## zinc zirconium oxide Zn<sub>3</sub>Zr<sub>2</sub>O<sub>7</sub> (Cmc2<sub>1</sub>)
HSE results
calculated E<sub>gap</sub>: 4.6 eV